Calculated properties

| compound | symmetry | functional | E_f [eV/atom] |
|---|---|---|---|
| F3 Zn1 | No. 221 | r2SCAN | -1.8 |